Simulation summary

Within B2GP-PLYP-D3(BJ)//ωB97X-D3(BJ), the gas-phase dissociative ionization e⁻ + HfCp(NH2) → Hf(NH2)⁺ + Cp + 2 e⁻ (remark: not checked against measurements) is found to have a thermochemical threshold energy at 0 K of 10.69 eV. Within GGA-PBEsol, (B, Y)-codoped w-AlN with B on 16.7% and Y on 16.7% of cation sites (zero stress, one Al32B8Y8N48 special quasirandom structure (SQS), single-domain) (remark: not checked against measurements) is found to have an elastic constant C11 of 235 GPa, an elastic constant C12 of 105 GPa, an elastic constant C13 of 110 GPa, an elastic constant C33 of 268 GPa and an elastic constant C44 of 90 GPa. The reaction Ti-O + H2O → Ti-OH + H-O of one molecule with one Ti-O bond in a-TiO2 (one representative bond, d(Ti–O) = 1.92 Å, forming ∠Ti–O–Ti = 97° and 155°, attacked Ti bound to 6 O, leaving O to 3 Ti) was studied in r2SCAN+rVV10 (remark: a learned potential made the glass; other bonds change too; the attacked bond doesn't fully break), where its zero-point correction to the reaction energy (from the free gas and the empty glass) equals 0.14 eV. Within GGA-PBEsol, the tetragonal polymorph of ZrO2 (P42/nmc) (epitaxially strained to the (101) plane of the polar phase at 0% biaxial strain, in its own lowest-energy orientation) (remark: not checked against measurements) is found to have a shortest edge of the pseudocubic cell of 5.051 Å, a middle edge of the pseudocubic cell of 5.077 Å and a longest edge of the pseudocubic cell of 5.189 Å. the dissociation step Al(CH3)(a) → Al(a) + CH3(a) on rhodium (111) was studied in optB88-vdW//rev-vdW-DF2 (remark: the same calculation in rev-vdW-DF2 missed its lab check), where its activation barrier from the adsorbed reactant equals 1.03 eV. Within ωB97M-V//ωB97X-D3(BJ), the gas-phase dissociative electron attachment e⁻ + ZnEt(SH) → ZnEt⁻ + SH (remark: not checked against measurements) is found to have a thermochemical threshold energy at 0 K of 2.89 eV. The complex formed by a Ti dopant on a Hf site and an O vacancy in baddeleyite-type HfO2 (charge -1, spin 1/2, on the O site with 3 Hf at a mean 2.08 Å, about C1 symmetry, nucleus: O with 2 Hf at 2.02 to 2.09 Å and 1 Ti at 2.04 Å, 2.04 Å from the atom with the most spin) was studied in DD-PBE0 on HSE06 geometries (remark: the sign means little, as η is near 1), where its quadrupole coupling eQVzz/h of ¹⁷O equals 0.75 MHz. Within harmonic transition-state theory on optB88-vdW//rev-vdW-DF2, the reaction CHCHCHCHC* → CHCHCHCH* + C* on the Si-terminated tetragonal MoSi2(112) surface (remark: the same calculation in rev-vdW-DF2 missed its lab check on barriers; the surface itself rearranges; the barrier may be too low, as DFT didn't follow the whole path; the saddle is mainly another motion than the bond's breaking) is found to have a log10 of the forward rate constant in s⁻¹ (200 °C) of -10.0, a log10 of the forward rate constant in s⁻¹ (300 °C) of -5.8, a log10 of the forward rate constant in s⁻¹ (400 °C) of -2.8 and a log10 of the backward rate constant in s⁻¹ (300 °C, per site at unit coverages) of 4.1.